Compound; Case; Functional; Remark; Ground-state Bader charge of Si [e]; Final-state Bader charge of Si, including the core-hole charge [e]
pristine β-Si₃N₄(0001); "surface Si atom (bonded to 3 N, and to C of the adsorbate; 0.2 Å below the adsorbate-free surface's top heavy atom; Si-N 1.71 to 1.88 Å, Si-adsorbate C 1.83 Å) beside reacted hexafluorobutadiene (split into C2F3 (on N and Si), C2F2 (on N and Si) and F (on Si)), areal coverage of 0.67 per square nanometer"; r2SCAN on r2SCAN+rVV10 geometries; "the surface is metastable, as it has a lower form; other products may be lower"; 2.98; 2.65